Computed values

formula, space group, system, method, remark, result
self-trapped holes (a peroxide at charge +2) in amorphous In-Ga oxide (In:Ga = 1:5), -, "charge +2, as a peroxide ion, with O bonded to Ga at 1.93 Å, In at 2.31 Å, and O bonded to Ga at 1.94 Å, Ga at 1.95 Å", DFT (r2SCAN), a learned potential made the glass, "distance between the two bonded oxygen atoms 1.469 Å; highest local vibrational mode frequency of the defect (harmonic, frozen host) 904 cm^-1; average Bader charge of those O atoms -0.71 e"
CdSe, F-43m, "cleavage on the (100) plane, cut between atomic planes 1.53 Å apart, with Se outermost on one side and Cd on the other", r2SCAN+rVV10 on r2SCAN geometries, not checked against measurements; may depend on the slab's thickness, "relaxed W_sep (1×1 cell, total for the two surfaces) 3.00 J/m²"
O_i point defect near the interface of a-HfO2 on a-InGaZnO4, -, "a-InGaZnO4, 0.7 Å from interface 2, neighbours 1 Hf + 1 In + 1 O at q = +1, 2 Hf + 1 In at q = -2", hybrid DFT (HSE06), one site in one model; this method missed its lab check, "A_iso(17O) of the atom with the highest spin population, q = -1 -86.0 MHz"
AlH2(CH2CHCH2) on the Al-terminated (100) surface of NiAl, -, -, detailed balance with unit sticking on optB88-vdW//rev-vdW-DF2, "the same calculation in rev-vdW-DF2 missed its lab check on binding energies; some starts fell apart, so it may be short-lived", log10 of the rate constant for desorption in s⁻¹ at 200 °C -15.6; log10 of the rate constant for desorption in s⁻¹ at 300 °C -9.5; log10 of the rate constant for desorption in s⁻¹ at 400 °C -5.3
elementary step C2H6* → 2CH3* on the W(110) surface, -, -, r2SCAN+rVV10//rev-vdW-DF2, "the same calculation in rev-vdW-DF2 missed its lab check; only an estimate, as no saddle converged", "intrinsic activation energy of the surface step, from the adsorbed reactant 1.39 eV; TS energy vs. gas-phase reactant 1.07 eV"
amorphous indium zinc oxide with an atomic In:Zn ratio of 2:1, -, "O atom (bonded to 3 In and 1 Zn at 2.04 to 2.17 Å) (the higher in coupling of 2 such), pristine, quenched model 5", r2SCAN with semicore states, such values missed their lab check; a learned potential made the glass, oxygen-17 quadrupolar coupling C_Q 3.50 MHz
"Ge(100)-(2×1) with coadsorbed SH and H (one pair per dimer, all SH along one edge of the dimer row)", -, "band of the bend of SH bonded to Ge (the higher in wavenumber of 2 such; one mode per cell) at the reacting site before the step S-H* + SiMe3(NMe2) → S-SiMe3* + HNMe2, 1.3 nm² per periodic cell", r2SCAN+rVV10, not checked against measurements, IIR per cell (E ⊥ surface) 0.9 km/mol
amorphous indium gallium oxide with an atomic In:Ga ratio of 1:1, -, "O atom (bonded to 1 In and 2 Ga; 3.81 Å from the defect) at an O vacancy (charge +2; the missing O was bonded to 1 In and 2 Ga; nearest metals In at 2.2 Å, Ga at 2.4 Å, Ga at 2.8 Å, In at 2.9 Å and In at 3.4 Å)", LAK on r2SCAN geometries, such values missed their lab check; a learned potential made the glass; includes a lasting rearrangement of the glass, oxygen-17 quadrupolar coupling C_Q -4.62 MHz